Calculated properties

[r2SCAN + SOC] potassium sodium rhodium chloride K2NaRhCl6 (space group P-3m1, trigonal): valence-band spin splitting Δv = 0.00 meV, linear-in-k valence-band spin-splitting parameter = 0.00 eV Å, conduction band spin-splitting energy = 0.00 meV, SOC-induced spin-splitting parameter α (conduction band) = 0.00 eV Å